Simulation summary

[r²SCAN+rVV10] Li7ZnB3N6 in C2: heat of formation = -0.87 eV/atom
[HSE06] BeGeN2 in Pm: heat of formation = -0.69 eV/atom
[r²SCAN] Li2Ba5CaN2 in Amm2: heat of formation = -0.39 eV/atom
[r²SCAN] TiNiAs in Pnma: heat of formation = -0.83 eV/atom
[PBE] A-Gd2O3: heat of formation = -3.41 eV/atom [experiment: Gd2O3 (Ia-3): formation enthalpy = -433.9 kcal/mol (298 K, combustion calorimetry)]
[r²SCAN+rVV10] Cs2KBiBr6 in C2/m: heat of formation = -1.59 eV/atom
[r²SCAN+rVV10] Cs3PSe3 in P213: heat of formation = -1.07 eV/atom
[r²SCAN] Na3La3Sn2Ge in Pmc21: heat of formation = -0.60 eV/atom
[PBE] La2Te3 in Fddd, treated as non-magnetic: heat of formation = -1.55 eV/atom [experiment: La2Te3 (I-43d): formation enthalpy = -187.5 kcal/mol (298 K)]
[r²SCAN] RbBF4 in P4/n: heat of formation = -3.24 eV/atom [experiment: RbBF4 (Pnma): formation enthalpy = -1880 kJ/mol]
[r²SCAN] LiBa2Mg3 in R-3m: heat of formation = -0.05 eV/atom
[r²SCAN+rVV10] NaGa4Br5 in Cmcm: heat of formation = -0.75 eV/atom